Calculated properties

TiTaRu2 [Fm-3m], at 3 GPa; revPBE (remark: doubtful); D(E) averaged from about 0.2 eV below to about 0.2 eV above EF 0.870 states/eV per atom
LiVNBr [P-6m2], at 6 GPa; LDA; D(E) averaged from about 0.2 eV below to about 0.2 eV above EF 0.541 states/eV per atom; spin polarisation of the electronic states near the Fermi level -17.63 %; largest on-site spin moment 0.673 Bohr magnetons
AgCu2Sn [R3m], P = 8 GPa; PBEsol; D(E) averaged from about 0.2 eV below to about 0.2 eV above EF 0.208 states/eV per atom
Fe2O3 [R-3c], (0001) in-plane biaxial strain of -3%; revPBE; D(E) averaged from about 0.2 eV below to about 0.2 eV above EF 0.774 states/eV per atom; spin polarisation of the electronic states near the Fermi level -98.27 %; largest on-site spin moment 0.867 Bohr magnetons [experiment: unstrained Fe2O3 (α, corundum, R-3c): ordered moment = 5 μB (for Fe, approximate, neutron diffraction)]
AuCdPb8 [C222], at the lattice parameters of AuCdIn8; r2SCAN (remark: doubtful); D(E) averaged from about 0.2 eV below to about 0.2 eV above EF 0.299 states/eV per atom
NbSi2CGe2 [P3m1]; PBE; D(E) averaged from about 0.2 eV below to about 0.2 eV above EF 0.392 states/eV per atom
ZrTaCSi [R3m]; r²SCAN+rVV10; D(E) averaged from about 0.2 eV below to about 0.2 eV above EF 0.601 states/eV per atom; mean carrier speed at the Fermi energy 4.335 10⁵ m/s
Hf2WMoN4 [C2/m]; PBE; D(E) averaged from about 0.2 eV below to about 0.2 eV above EF 0.253 states/eV per atom
LaPdInO4 [I4mm]; PBE (remark: doubtful); D(E) averaged from about 0.2 eV below to about 0.2 eV above EF 0.109 states/eV per atom
BaPd2CTe [P4mm]; PBE; D(E) averaged from about 0.2 eV below to about 0.2 eV above EF 0.402 states/eV per atom
TiCoNiSi3 [R3m], (0001) in-plane biaxial strain of +2%; revTPSS; D(E) averaged from about 0.2 eV below to about 0.2 eV above EF 0.466 states/eV per atom
ZrSnTe [P4/nmm], at the lattice parameters of ZrGeTe; AM05; D(E) averaged from about 0.2 eV below to about 0.2 eV above EF 0.269 states/eV per atom
ZrWC2 [R-3m]; LDA; D(E) averaged from about 0.2 eV below to about 0.2 eV above EF 0.282 states/eV per atom; mean carrier speed at the Fermi energy 6.025 10⁵ m/s
Na2Mg2CTe [Pmm2]; LDA (remark: doubtful); D(E) averaged from about 0.2 eV below to about 0.2 eV above EF 0.051 states/eV per atom
Li2In2Sn2Sb3As [Fmm2]; r2SCAN; D(E) averaged from about 0.2 eV below to about 0.2 eV above EF 0.339 states/eV per atom
ThRu2Si2 [I4/mmm]; AM05; D(E) averaged from about 0.2 eV below to about 0.2 eV above EF 0.488 states/eV per atom
La2FeAlO6 [P4/mmm]; PBE+U; D(E) averaged from about 0.2 eV below to about 0.2 eV above EF 0.031 states/eV per atom; spin polarisation of the electronic states near the Fermi level -4.78 %; largest on-site spin moment 4.174 Bohr magnetons
TiV2 [Fd-3m]; r2SCAN; D(E) averaged from about 0.2 eV below to about 0.2 eV above EF 2.712 states/eV per atom
CrZnTe2 [R-3m]; r2SCAN (remark: not the ground state); D(E) averaged from about 0.2 eV below to about 0.2 eV above EF 0.392 states/eV per atom; mean carrier speed at the Fermi energy 4.618 10⁵ m/s; spin polarisation of the electronic states near the Fermi level 33.80 %; largest on-site spin moment 3.316 Bohr magnetons
MgSi2 [R-3m], uniaxial [0001] strain of +0.8%; PBEsol; D(E) averaged from about 0.2 eV below to about 0.2 eV above EF 0.273 states/eV per atom; mean carrier speed at the Fermi energy 7.903 10⁵ m/s; strain energy 0.388 meV atom⁻¹; axial stress under uniaxial loading (tensile positive) 0.784 GPa
CuCdS2 [C2/m], on the lattice of CuZnS2; WC; D(E) averaged from about 0.2 eV below to about 0.2 eV above EF 0.336 states/eV per atom; mean carrier speed at the Fermi energy 5.329 10⁵ m/s
PbCuO2 [P4/nmm], (001) in-plane biaxial strain of -0.8%; LDA; D(E) averaged from about 0.2 eV below to about 0.2 eV above EF 0.265 states/eV per atom; strain energy 1.553 meV atom⁻¹; mean in-plane stress (negative in compression) -2.249 GPa
ScBN2 [P-6m2]; LDA (remark: doubtful: it relaxed to a cell whose proportions differ from the given one's by over 8%); D(E) averaged from about 0.2 eV below to about 0.2 eV above EF 0.411 states/eV per atom; mean carrier speed at the Fermi energy 1.846 10⁵ m/s
Pd2CuIn [P-6m2], P = 4 GPa; PBEsol; D(E) averaged from about 0.2 eV below to about 0.2 eV above EF 0.527 states/eV per atom